Computed values

Q: What does r²SCAN give for CoPdGe2 [Pmc21]?
A: The ΔH_f is -0.25 eV per atom.

Q: What does r²SCAN give for BaCu2GeS4 [I-42m]?
A: The principal EFG component V_zz at the Ba site is 2.12 ×10²¹ V/m², the EFG asymmetry parameter η at the Ba site is 0.00, the unsigned quadrupole coupling constant (QCC) of Ba is 12.1 MHz, the highest ν_NQR(Ba) is 6.04 MHz, the principal EFG component V_zz at the Cu site is 5.02 ×10²¹ V/m² and the EFG asymmetry parameter η at the Cu site is 0.00.